Simulation summary

Calculations on GeCl [R3̄m, no. 166] with harmonic phonons in HSE06+D3 (as a correction to r²SCAN+rVV10's) (remark: relaxed again to a c axis 8% shorter than its try's) yield a HSE06 frequency of the softest zone-centre optic mode (negative when imaginary) of 44 cm⁻¹, a first moment of the normalized HSE06 phonon DOS of 180 cm⁻¹, a highest HSE06 phonon frequency of 449 cm⁻¹ and an E_ZPE from HSE06 phonons of 33.5 meV/atom.